{"compound": "InCa4", "space_group": "I4/m", "method": "r²SCAN", "remark": "doubtful", "N(E) within ~0.2 eV of EF [states/eV per atom]": 0.829}
{"compound": "Lu4S", "space_group": "R-3m", "method": "optB88-vdW", "remark": "doubtful: the cell isn't fully relaxed", "N(E) within ~0.2 eV of EF [states/eV per atom]": 1.135}
{"compound": "EuGe2-type barium silicide", "system": "-2.25% biaxial strain in the (11-20) plane", "method": "GGA-PBEsol", "N(E) within ~0.2 eV of EF [states/eV per atom]": 0.405, "average vF [10⁵ m/s]": 5.700, "unscreened plasma energy averaged over polarisation directions [eV]": 4.275, "E_strain [meV/atom]": 8.946, "avg. in-plane stress (+ = tension) [GPa]": -2.587}
{"compound": "TaB", "space_group": "Cmcm", "system": "+1.6% biaxial strain in the (001) plane, other dimensions held", "method": "GGA-PBEsol", "N(E) within ~0.2 eV of EF [states/eV per atom]": 0.224, "average vF [10⁵ m/s]": 6.344, "E_strain [meV/atom]": 12.31, "avg. in-plane stress (+ = tension) [GPa]": 10.64}
{"compound": "Cu4PdSb", "space_group": "F-43m", "system": "+2.25% shear strain between [001] and [110]", "method": "GGA-PBEsol", "N(E) within ~0.2 eV of EF [states/eV per atom]": 0.396, "E_strain [meV/atom]": 0.975, "shear stress [GPa]": 1.060}
{"compound": "CrReB2", "space_group": "Amm2", "method": "HSE06", "N(E) within ~0.2 eV of EF [states/eV per atom]": 0.424, "average vF [10⁵ m/s]": 5.645}
{"compound": "GaCd2Ag", "space_group": "R3m", "method": "optB88-vdW", "N(E) within ~0.2 eV of EF [states/eV per atom]": 0.315, "average vF [10⁵ m/s]": 9.481}
{"compound": "Co2TaB2", "space_group": "I4/mmm", "system": "-2.25% biaxial strain in the (110) plane", "method": "revTPSS", "N(E) within ~0.2 eV of EF [states/eV per atom]": 0.496}